Calculated properties

formula	space group	system	experimental value	functional	remark	result
monoclinic VTe2	-	-	-	HSE03	-	computed band gap Eg 0.00 eV
AgCuNiSn	R-3m	-	-	DFT-LDA	-	mean density of states in a window of roughly ±0.4 eV centred on EF 0.427 states/eV per atom
MgLaIr2Ge2	P-3m1	(10-10) facet, 15.0 Å thick layer	-	rMS-RPBEl	-	mean density of states in a window of roughly ±0.2 eV centred on EF 0.528 states/eV per atom
Ca3Pd4Al4	I-42m	neutral Pd vacancy, 33-atom cell, from the pure elements	-	DFT-LDA	doubtful: it includes the strain energy of another functional's geometry	formation enthalpy 1.81 eV
InGa2B2Sb5	R3m	(11-20) facet, 8.2 Å thick layer	-	r2SCAN meta-GGA	-	E_vac − E_CBM 4.29 eV
Na4CdAs2	R-3m	substitutional tin on the arsenic site, sublattice concentration 1/14	-	r2SCAN meta-GGA	-	unit cell dimension a 5.128 Å; lattice constant c 26.49 Å; ⟨dNN⟩ at the dopant site 2.666 Å; volume change per atom 1.581 %
NaSrVF6	P312	-	-	PBEsol+DMFT	-	largest paramagnetic-state d-shell local moment at long times 1.963 μB; largest unscreened (instantaneous) d-shell local moment 2.078 μB
BaRhAl6	P4/mmm	neutral Rh vacancy, 32-atom cell, from the pure elements	-	HSE06 hybrid DFT	doubtful: it includes the strain energy of another functional's geometry	formation enthalpy 3.61 eV
BaPtAuBiSb	P21/m	-	-	SevenNet-l3i5 (machine-learned potential)	-	Voigt–Reuss–Hill shear modulus 12.27 GPa; E_Hill 34.47 GPa; Voigt-Reuss-Hill Poisson ratio ν_VRH 0.405; longitudinal sound speed in the polycrystalline material 2.709 km/s; shear sound speed (polycrystalline) 1.082 km/s; elastic Debye temperature θD 121.3 K
ordered Hg0.5Zn0.5Te	Pmn21	-	-	HSE06 hybrid DFT	-	unit cell dimension a 4.488 Å; b-axis lattice constant 8.985 Å; lattice constant c 6.347 Å; density ρ 6.762 g cm⁻³; mean NN distance 2.702 Å; minimum distance between any two atoms 2.657 Å
WMoRh2	Pmm2	neutral Rh vacancy (site 2 of 2), 32-atom cell	-	HSE06 hybrid DFT	-	mean density of states in a window of roughly ±0.4 eV centred on EF 0.634 states/eV per atom
Pb3Zn2S5	C2/m	(010) facet, 6.1 Å thick layer	-	HSEsol+SOC	-	computed direct band gap 1.187 eV
Ta2Ir2Au	P4/mbm	neutral antisite iridium on the tantalum sublattice, 30 atoms per supercell, pure elements as reference	-	r2SCAN meta-GGA	-	formation enthalpy 1.19 eV
Ti3WCu2	P4/mmm	-	-	DFT (PBEsol)	-	elastic modulus C33 174.8 GPa; elastic modulus C44 71.12 GPa; Voigt-Reuss-Hill Poisson ratio ν_VRH 0.354
1T-PtS2	-	-	band gap = 0.95 eV	HSE06+D3(BJ)	-	computed band gap Eg 1.13 eV
Y2Mg3SiGe	P-1	-	-	HSE06 hybrid DFT	-	mean density of states in a window of roughly ±0.4 eV centred on EF 0.400 states/eV per atom
ordered Ta0.5Nb0.5Ge2	C2/m	(010) facet, 10.1 Å thick layer	-	HSE06 hybrid DFT	doubtful: it includes the strain energy of another functional's geometry	γ_surf 2.09 J/m²
GaAlNP	Pmc21	(110) facet, 12.1 Å thick layer	-	HSE06 hybrid DFT	-	IP 5.74 eV
K2Na2PdPtAs4	C2/m	-	-	vdW-DF2	-	CBM effective mass 0.29 m0
La9ScSn2	P4/mmm	substitutional aluminum on the tin site, sublattice concentration 1/4	-	r2SCAN+SOC	-	mean density of states in a window of roughly ±0.4 eV centred on EF 1.262 states/eV per atom
B8 BaO	-	(10-10) facet, 16.2 Å thick layer	bulk BaO (NaCl type, Fm-3m): smallest direct gap = 3.98 eV (single crystal, 2 K, direct gap at X point)	HSE06 hybrid DFT	-	computed direct band gap 1.749 eV
RbTiSe2	-	thin (001)-oriented layer, film thickness ~8 Å, plane indexed on the ordered lattice, S replacing the outermost Se atoms	-	DFT-LDA	-	maximum local spin moment 0.674 μB
ordered Cd0.5Zn0.5Se0.75Te0.25	C2	substitutional iodine on the tellurium site, sublattice concentration 1/4	-	HSE06 hybrid DFT	-	computed max. energy gap near EF 1.589 eV; computed ε(lowest unoccupied) − ε(highest occupied) 0.000 eV
TiFeCo4	F-43m	substitutional gold on the cobalt site, sublattice concentration 1/16	-	DFT (PBEsol)	doubtful	substitution energy E_sub 1.10 eV
Zn2SiF8	C2/m	-	-	HSE06 hybrid DFT	-	volume per atom 11.1 Å³/atom
HgSbTeI	Cm	(010) surface, 4.2 Å film	-	HSE06 hybrid DFT	-	computed direct band gap 2.465 eV
RhPtPd4	C2/m	(001) surface, 12.6 Å film	-	HSE06 hybrid DFT	-	work function Φ 4.87 eV
Bi2Sb2Se3Te3	-	sheet	-	HISS	-	computed max. energy gap near EF 0.982 eV; computed ε(lowest unoccupied) − ε(highest occupied) 0.982 eV
ordered Cd0.8Zn0.2Se0.2Te0.8	Cm	(010) facet, 6.7 Å thick layer	-	DFT (PBEsol)	-	computed band gap Eg 1.54 eV
Cr3Pt2Au3	Cmmm	-	-	r2SCAN meta-GGA	not the ground state	mean density of states in a window of roughly ±0.4 eV centred on EF 0.712 states/eV per atom; spin polarisation in the vicinity of the Fermi level 60.07 %; Voigt–Reuss–Hill shear modulus 47.51 GPa; E_Hill 129.4 GPa; maximum local spin moment 3.806 μB; energy relative to the composition-weighted average of Cr3Pt5 and Cr3Au5 in their Cmmm forms 33.52 meV atom⁻¹
Sc2GeTe	R3m	substitutional selenium on the tellurium site, sublattice concentration 1/7	-	DFT (PBEsol)	-	substitution energy E_sub -0.62 eV
NbV2C2	R-3m	neutral V vacancy, 35-atom cell, from the pure elements	-	BEEF-vdW	doubtful: it includes the strain energy of another functional's geometry	formation enthalpy 3.87 eV